DFT results

[LAK with a full core hole on r2SCAN geometries] InGaZnO4 (amorphous), O atom (neighbours Zn at 1.90 Å (which has 3 O), Zn at 2.00 Å (4 O), In at 2.17 Å (5 O); 2.03 Å from the defect) at an O vacancy (charge +2; the missing O was bonded to 1 In and 3 Zn; nearest metals Zn at 2.2 Å, In at 2.2 Å, Zn at 2.4 Å, Zn at 2.5 Å and Zn at 3.3 Å), broadened by 1 eV, energy scale aligned to the experimental peak of ZnO (remark: not checked against measurements; a learned potential made the glass): O K-edge XANES peak height (absolute cross section, peak 1 of 3) = 1.23 Mb, cross section at the 2nd of 3 maxima in the O K-edge NEXAFS = 0.69 Mb, photoabsorption cross-section σ at the 3rd of 3 O K-edge peaks = 0.37 Mb
[r2SCAN with a full core hole] amorphous 1:3:2 indium-gallium-zinc oxide, O atom (neighbours Ga at 1.88 Å (which has 4 O), Ga at 1.91 Å (4 O), Ga at 2.10 Å (5 O), Zn at 2.13 Å (5 O)), melt-quench model no. 4, without defects, 1 eV smearing, energy calibration from the experimental ZnO peak position (remark: not checked against measurements; a learned potential made the glass): O K-edge XANES peak height (absolute cross section, peak 1 of 2) = 1.22 Mb, cross section at the 2nd of 2 maxima in the O K-edge NEXAFS = 1.13 Mb
[r2SCAN with half a core hole] amorphous In-Ga-Zn oxide (In:Ga:Zn = 1:3:6), O atom (neighbours Ga at 1.84 Å (which has 4 O), Ga at 1.87 Å (5 O), Zn at 1.92 Å (4 O)), defect-free, quenched sample 4, 1 eV broadening, energy scale calibrated to ZnO's measured peak (remark: not checked against measurements; a learned potential made the glass): O K-edge peak absorption cross section (single peak) = 1.46 Mb
[r2SCAN with a full core hole] amorphous In-Zn oxide (In:Zn = 1:1), O atom (neighbours In at 2.01 Å (which has 5 O), In at 2.12 Å (5 O), In at 2.12 Å (6 O)), defect-free, quenched sample 4, 1 eV broadening, energy scale calibrated to ZnO's measured peak (remark: not checked against measurements; a learned potential made the glass): O K-edge XANES peak height (absolute cross section, peak 1 of 3) = 1.12 Mb, cross section at the 2nd of 3 maxima in the O K-edge NEXAFS = 0.64 Mb, photoabsorption cross-section σ at the 3rd of 3 O K-edge peaks = 0.54 Mb
[r2SCAN with a full core hole] amorphous 1:1:2 indium-gallium-zinc oxide, O atom (neighbours Ga at 1.80 Å (which has 4 O), Zn at 1.91 Å (4 O), Zn at 1.95 Å (4 O)), melt-quench model no. 4, without defects, 1 eV smearing, energy calibration from the experimental ZnO peak position (remark: not checked against measurements; a learned potential made the glass): O K-edge XANES peak height (absolute cross section, peak 1 of 2) = 1.05 Mb, cross section at the 2nd of 2 maxima in the O K-edge NEXAFS = 1.00 Mb